Calculated properties

Si₂Sn [#156]
functional: PBEsol
Hill-averaged shear modulus GH: 40.93 GPa
VRH-averaged elastic modulus E: 102.4 GPa
C11: 124.6 GPa
C12: 41.55 GPa
C13: 34.95 GPa
C33: 143.9 GPa

LaAlO3 [Imma]
functional: MACE-MPA-0 (machine-learned potential)
energy difference ΔE with respect to the R-3c phase: 0.10 meV/atom